Simulation summary

When CoP₂RuSc in I-4m2, No. 119 is calculated with PET-OMat-S (machine-learned potential), the bulk modulus B0 is 178 GPa. We ran SG4 on BrCaNSr in P-3m1, No. 164 and found that its bulk modulus B0 is 54 GPa. We ran PBEsol on NiRh2Ga3 in P4/mmm and found that its bulk modulus B0 is 197 GPa. When ordered In₀.₆Ga₀.₄As₀.₂Sb₀.₈ in R3m, No. 160 is calculated with PBEsol, the bulk modulus B0 is 48 GPa. When MgAuAs in P63mc is calculated with PET-MAD-S 1.6 (machine-learned potential), the bulk modulus B0 is 77 GPa. We ran PET-OMAD-S (machine-learned potential) on Al₂CdZn₄ in C2/m, No. 12 and found that its bulk modulus B0 is 71 GPa. We ran MACE-MPA-0 (machine-learned potential) on Rh2PtNiAl4 in R-3m (remark: doubtful: the cell is unstable against strain in DFT) and found that its bulk modulus B0 is 189 GPa. When AsBrCa₃Cl₂ in P4/mmm, No. 123 is calculated with PBEsol, the bulk modulus B0 is 40 GPa. We ran PBEsol on NaRhTe2 in P-3m1 and found that its bulk modulus B0 is 47 GPa. When In₂NbO₈V in P2, No. 3 is calculated with PBEsol, the bulk modulus B0 is 171 GPa. We ran PET-OMat-S (machine-learned potential) on As₂Fe₂O₇ in C2/m, No. 12 (remark: doubtful: it relaxed to a cell whose proportions differ from the given one's by over 8%) and found that its bulk modulus B0 is 105 GPa. We ran HISS on SiYZn in I4₁md, No. 109 and found that its bulk modulus B0 is 94 GPa.